DFT results

formula  space group  theory  elastic shear modulus [GPa]  Young's modulus E [GPa]  experiment
GaHg₂AgS₄  No. 82  r²SCAN  18  49  -
Cr5B3  I4/mcm  r²SCAN  216  527  -
Ta₂FeMnBa₄O₁₂  No. 131  r²SCAN  89  225  -
AlGa₃Li₄Ge₄  No. 186  r²SCAN  47.1  112  -
Bi₂Sb  No. 164  r²SCAN+rVV10  20  50  -
Ni₂Co₆B  No. 123  r²SCAN  59  160  -
Co₂Zr₆C₅N  No. 47  GGA-PBEsol  140  346  -
Zn₃Fe₃Ge₄  No. 229  r²SCAN  29  78  -
BrF5  P21/c  r²SCAN+rVV10  8  20  -
BeCN2  P21/c  r²SCAN  115  288  -
Nb₂OS₂  No. 139  r²SCAN+rVV10  50  121  -
BaFe4O7  C2/c  r²SCAN+U  27  74  -
CaSeO4  C2/c  r²SCAN  75  185  -
FePt2Cr2Te4  P3m1  r²SCAN  12  31  -
cubic perovskite BaMoO3  Pm-3m  r²SCAN  95.8  245  shear modulus = 94 GPa (cubic perovskite)
α-hexaboron monoxide  -  GGA-PBEsol  207  479  shear modulus = 204 GPa, Young's modulus = 459 GPa (ceramic, 298 K, with <1% B2O3, extrapolated to zero porosity)